DFT results

| Crystal | Space group | Method | Remark | Excess enthalpy over a mechanical mixture of Pmm2 In2Ga3P3S3 and Pmm2 In2Al3P3S3 [meV per atom] |
|---|---|---|---|---|
| In2AlGa2P3S3 | Pmm2 | hybrid DFT (HSE06) | doubtful: it includes the strain energy of another functional's geometry | 9.717 |